First-principles data

PBEsol run on TiAgAl in I4mm, on the lattice of TiCuAl finished: mean distance to the nearest neighbour = 2.610 Å, mean distance from the Ag site to its 12 nearest neighbours = 2.733 Å
PBEsol run on rhombohedral barium metatitanate, +3% uniaxial deformation along [0001], cell otherwise fixed finished: mean distance to the nearest neighbour = 2.052 Å, shortest distance from Ba to its first shell of neighbours = 2.781 Å, longest distance from Ba to its first shell of neighbours = 2.983 Å
PBEsol run on InBN2 in No. 115, (001) biaxial strain, ε∥ = +1%, ε⊥ = 0 finished: mean distance to the nearest neighbour = 1.787 Å, shortest distance from B to its first shell of neighbours = 1.677 Å, longest distance from B to its first shell of neighbours = 1.677 Å
PBEsol run on nickel yttrium sulfide Ni3Y2S2 in No. 166, same cell size and shape as Ni3In2S2 finished: mean distance to the nearest neighbour = 2.322 Å, mean distance from the Y site to its first shell of neighbours = 2.718 Å